tetragonal MgZrPt6 [#123] was studied in r²SCAN, where its DOS at the Fermi level equals 0.68 per eV per atom.

Within r²SCAN, hexagonal Ni3In2Sn [#191] is found to have a N(E_F) with SOC of 0.59 per eV per atom.

Within r2SCAN + SOC, monoclinic C6H8ClN3O2 [#14] is found to have a spin splitting ΔE_VB of 0.00 meV, a valence-band spin-splitting coefficient α of 0.00 eV Å, a SOC-induced conduction-band spin splitting of 0.00 meV and a conduction-band spin-splitting constant α of 0.00 eV Å.

tetragonal BaGaSbF [#129] was studied in r2SCAN+rVV10, where its shortest Ba–F distance equals 2.70 Å and its shortest Ga–Sb distance equals 2.77 Å.

Within r²SCAN, HfTi3Ni2 [Cmcm] is found to have an enthalpy of formation of -0.27 eV/atom.

Within r²SCAN, Ti2Pd2Cu2InGa [P-4m2] is found to have an interband imaginary permittivity ε″ at 0.5 eV of 16, an interband imaginary permittivity ε″ at 0.75 eV of 29, an interband imaginary permittivity ε″ at 1 eV of 43, an interband imaginary permittivity ε″ at 1.25 eV of 32, an interband imaginary permittivity ε″ at 1.5 eV of 22 and an interband imaginary permittivity ε″ at 2 eV of 13.

Within r²SCAN, orthorhombic Dy2ReC2 [#62] is found to have a N(E_F) with SOC of 0.38 per eV per atom.

Within r²SCAN, ZrCu2 [I4/mmm] is found to have a mean atoms-in-molecules (AIM) charge on Zr of 1.35 e and a mean atoms-in-molecules (AIM) charge on Cu of -0.68 e.

Within r2SCAN+rVV10, monoclinic Ce5CmP6 [#12] is found to have a μ_Cm of 6.77 μ_B.

Within r²SCAN, orthorhombic ZrGe2 (zirconium digermanide) [#63] is found to have a DOS at the Fermi level of 0.26 per eV per atom.

Within r²SCAN, Sc3Pt2Ag3 [P-62m] is found to have an average volume per atom of 18.9 A^3/atom.

Within r²SCAN, Sc2AsSe [R-3m] is found to have a Re ε_r at 633 nm wavelength of 6.0 and a dielectric loss factor ε″ at 633 nm wavelength of 5.0.

tetragonal HfPSe [#129] was studied in r2SCAN+rVV10, where its enthalpy of formation equals -1.22 eV/atom.

tetragonal NH4KI2 [#141] was studied in HSE06, where its calculated E_gap equals 4.72 eV.

triclinic C8H6N6O5 [#2] was studied in r2SCAN+rVV10, where its bulk modulus B_0 equals 14 GPa.

monoclinic Ca2Te3O8 [#15] was studied in r²SCAN, where its mean atoms-in-molecules (AIM) charge on Ca equals 1.63 e, its mean atoms-in-molecules (AIM) charge on Te equals 2.34 e and its mean atoms-in-molecules (AIM) charge on O equals -1.29 e.